Calculated properties

An O atom (bonded to 1 Al at 1.87 Å, 2 Hf at 2.08 to 2.56 Å and 1 Ti at 2.08 Å; bonded to the added Al; 2.0 Å into the monoclinic HfO2(010) from the electrode's outer plane) at Al on N's site (2.4 Å into the monoclinic HfO2(010) from the electrode's outer plane) in a stack of TiN(001)/m-HfO₂(010)/TiN(001) stack with 3.7 extra O atoms per nm² was studied in r²SCAN ΔSCF (remark: atoms' shifts narrowly missed their lab check; one small model of the interface; includes a wider rearrangement of the stack; atoms move off their sites), where its O 1s binding energy shift with respect to the same atom without the defect equals 0.85 eV. An O atom (bonded to 2 Al at 1.70 to 1.81 Å with an angle of 156°; 4.7 Å from the defect's centre; 3.7 Å into the amorphous Al2O3 from the interface) at an O vacancy (charge 0; 5.2 Å into the amorphous Al2O3 from the interface) in a stack of amorphous InGa₃Zn₂O₈ with an amorphous Al₂O₃ overlayer was studied in r²SCAN ΔSCF on HSE06 geometries (remark: atoms' shifts narrowly missed their lab check; one small model of the interface), where its O 1s binding energy shift with respect to the same atom without the defect equals -0.01 eV. An O atom (bonded to N, and to Hf of the surface) of intact adsorbed N2O on bare monoclinic HfO2(-111) (coverage 0.76 per nm²) was studied in r²SCAN ΔSCF on r²SCAN+rVV10 geometries (remark: not checked against measurements; less sure, as electrons probably drifted into a level that the hole pulls down), where its O 1s CLS vs. N-bonded O in gas-phase N₂O equals -0.65 eV and its final-state contribution to the O 1s core-level shift relative to O bonded to N in gas-phase N₂O equals -1.65 eV. Within r²SCAN ΔSCF on HSE06 geometries, an O atom (bonded to 1 H at 0.97 Å, 1 Zn at 2.21 Å and 2 In at 2.25 to 2.27 Å; bonded to the added H; 1.8 Å into the amorphous InGaZnO4 from the interface) at an O vacancy with added H (charge +2; spin moment 1 μB; 1.4 Å into the amorphous InGaZnO4 from the interface) in a stack of amorphous InGaZnO₄ with an amorphous SiO₂ overlayer (remark: atoms' shifts narrowly missed their lab check; one small model of the interface; the mean of any spin-split line; includes a wider rearrangement of the stack; atoms move off their sites; the passivant doesn't stay bonded at the defect) is found to have an O 1s core-level shift with respect to the mean binding energy in the interior of a-InGaZnO₄ without the defect of 2.18 eV. An O atom (neighbours Ga at 1.83 Å (which has 4 O), Ga at 1.87 Å (4 O), Zn at 1.95 Å (3 O); 3.08 Å from the defect) at interstitial H (charge -1; as H on metal; nearest metals Zn at 1.7 Å, Zn at 1.7 Å, Ga at 2.8 Å, Ga at 3.0 Å and Ga at 3.4 Å) in In-Ga-Zn oxide (amorphous, 1:3:2 metal atomic ratio) was studied in HSE06 ΔSCF on r²SCAN geometries (remark: not checked against measurements; a learned potential made the glass; usually not the lowest form at this charge; without the cell's charged background, about 0.2 eV higher per unit of positive charge), where its oxygen 1s core-level binding energy minus its mean value in the film without defects equals 0.26 eV. Within r²SCAN ΔSCF on r²SCAN+rVV10 geometries, an O atom (in Cl3HHfInO2; bonded to H and In; accepting an H bond from O) of the adsorbed product of the step In-O-H* + HfCl4 → In-O-HfCl3* + HCl (earlier: InMe3 binds at O-H and loses Me as CH4, then H2O replaces the grafted group's Me with OH, releasing CH4 (twice)) on OH-terminated α-cristobalite SiO₂(101) bearing 4.9 single Si–OH groups per square nanometer (coverage 0.61 per nm²) (remark: not checked against measurements; the product may have lower forms) is found to have an O 1s CLS relative to O coordinated to 2 H in an isolated H₂O molecule of -2.17 eV, an initial-state part of BE(O 1s) − BE(1s of O bonded to 2 H in H₂O gas) of 0.42 eV and an O 1s BE shift due to final-state effects, referenced to O with 2 bonded H neighbors in H₂O vapor of -2.59 eV. Within LAK ΔSCF on r²SCAN geometries, an O atom (neighbours Zn at 1.99 Å (which has 4 O), Zn at 2.02 Å (5 O), Zn at 2.06 Å (4 O), In at 2.22 Å (6 O)) in In-Ga-Zn oxide (amorphous, 2:1:1 metal atomic ratio) (defect-free, quenched sample 6) (remark: not checked against measurements; a learned potential made the glass) is found to have an oxygen 1s core-level binding energy minus its mean value in the film without defects of -0.04 eV. An O atom (bonded to H and C, and to Zr of the surface; donating an H bond to O) of intact adsorbed MeOH on clean m-ZrO₂(1̄11) (coverage 0.75 per nm²) was studied in PBEsol ΔSCF on r²SCAN+rVV10 geometries (remark: not checked against measurements), where its O 1s core-level shift (CLS) with respect to O bonded to H and C in gas-phase MeOH equals -1.34 eV. Within HSE06 ΔSCF, an O atom (bonded to 3 Hf at 2.04 to 2.16 Å; 6.0 Å into the amorphous HfO2 from the interface) in a stack of amorphous In₃GaZn₂O₈ with an amorphous HfO₂ overlayer (remark: atoms' shifts narrowly missed their lab check; one small model of the interface; includes this model's interface dipole) is found to have an O 1s CLS vs. mean BE inside a-In₃GaZn₂O₈ of -0.53 eV. Within RPBE ΔSCF on r²SCAN+rVV10 geometries, an O atom (bonded to Ti of the surface) of reacted N2O (split into N2 (with no bond to the surface) and O (on Ti)) on TiN(111) with a mixed O/OH termination (O:OH = 2:1) filling all sites of the next N layer (coverage 1.08 per nm²) (remark: not checked against measurements; an idealized termination; other products may be lower) is found to have an O 1s binding energy plus the adsorbate-free surface's work function minus the 1s binding energy of O bonded to N in gaseous N₂O of -9.11 eV. Within HSE06 ΔSCF on r²SCAN geometries, an O atom (of a hydroxyl; neighbours Zn at 2.08 Å (which has 4 O), In at 2.20 Å (5 O), In at 2.21 Å (6 O); H at 0.975 Å; 0.98 Å from the defect) at interstitial H (charge -1; as a hydroxyl; nearest metals In at 2.5 Å, Zn at 2.5 Å, In at 2.8 Å, Ga at 2.9 Å and In at 3.0 Å) in underdense amorphous InGaZnO₄ of density 4.75 g/cm³ (remark: a learned potential made the glass; metals trap two of the electrons, and in HSE06 such forms are almost never as stable as charge +1; without the cell's charged background, about 0.2 eV higher per unit of positive charge) is found to have an oxygen 1s core-level binding energy minus its mean value in the film without defects of 1.62 eV. Yttrium substituting for titanium (Y_Ti) in anatase TiO₂ (I4₁/amd) (charge -1, atom: O with 2 Ti at 1.91 to 1.93 Å and 1 Y at 2.24 Å, 2.2 Å from the defect) was studied in HSE06 ΔSCF on r²SCAN geometries (remark: such values missed their lab check), where its O 1s XPS chemical shift relative to the defect-free host equals -0.40 eV.